Computed values

Task: estimate the r²SCAN result for an O atom (bonded to 1 Ga and 2 Zn; 3.80 Å from the defect) at an O vacancy holding two H (charge +2; as one H on metal and a hydroxyl; the missing O was bonded to 2 In and 1 Ga; nearest metals Ga at 1.7 Å, In at 2.0 Å, In at 2.4 Å, Ga at 3.3 Å and Zn at 3.8 Å) in low-density non-crystalline InGaZnO4 (mass density 4.75 g/cm³) (remark: such values missed their lab check; a learned potential made the glass; the sign means little, as η is near 1).
Answer: C_Q (e²qQ/h) of ¹⁷O -3.84 MHz and asymmetry ηQ of the quadrupole coupling tensor 0.99

Task: estimate the LAK on r2SCAN geometries result for an O atom (bonded to 1 In, 1 Ga and 2 Zn; 3.29 Å from the defect) at an O vacancy (charge 0; the missing O was bonded to 3 In and 1 Zn; nearest metals Zn at 1.8 Å, In at 2.1 Å, In at 2.6 Å, In at 2.7 Å and Ga at 3.1 Å) in amorphous InGaZnO_x (In/Ga/Zn molar ratio 4/2/3) (remark: such values missed their lab check; a learned potential made the glass).
Answer: C_Q (e²qQ/h) of ¹⁷O -3.89 MHz

Q: What does LAK on r2SCAN geometries give for an O atom (bonded to 2 In, 1 Ga and 1 Zn; 3.98 Å from the defect) at interstitial H (charge -1; as a hydroxyl; nearest metals In at 2.5 Å, Zn at 2.6 Å, Ga at 2.6 Å, In at 2.6 Å and In at 3.0 Å) in amorphous InGaZnO_x (In/Ga/Zn molar ratio 2/1/1) (remark: such values missed their lab check; a learned potential made the glass; it may ionize in a larger cell; metals trap two of the electrons, and in HSE06 such forms are almost never as stable as charge +1; includes a lasting rearrangement of the glass; the sign means little, as η is near 1)?
A: The C_Q (e²qQ/h) of ¹⁷O is -1.66 MHz.

Q: What does HSE06 on r2SCAN geometries give for an O atom (bonded to 3 In; 3.94 Å from the defect) at an O vacancy (charge +2; the missing O was bonded to 2 In and 2 Zn; nearest metals In at 2.0 Å, Zn at 2.3 Å, Zn at 2.3 Å, In at 3.0 Å and Zn at 3.4 Å) in amorphous InGaZnO_x (In/Ga/Zn molar ratio 3/1/1) (remark: such values missed their lab check; a learned potential made the glass; includes a lasting rearrangement of the glass)?
A: The C_Q (e²qQ/h) of ¹⁷O is 4.75 MHz.